DFT (r2SCAN) gives Rh3PtGa4 (#139) an average Rh Bader charge of -0.62 e, an average Pt Bader charge of -0.98 e and an average Ga Bader charge of 0.71 e.
DFT (r2SCAN) gives Ti2CrGe6 (#21) an E_form of -0.20 eV atom⁻¹.
hybrid DFT (HSE06) predicts that SrMn5Cl12 (#12) has a magnitude of the largest Mn magnetic moment within atomic spheres of 4.53 μB.
DFT (r2SCAN) predicts that Ba2BN2H (#62) has an E_form of -1.08 eV atom⁻¹.